Simulation summary

According to HSE06, TaCoNi₂ (Fmmm, No. 69) has a V/N of 11.8 Å³ per atom.
According to r2SCAN+rVV10, TaAlCo₄ (F4̄3m, No. 216) has a V/N of 11.7 Å³ per atom.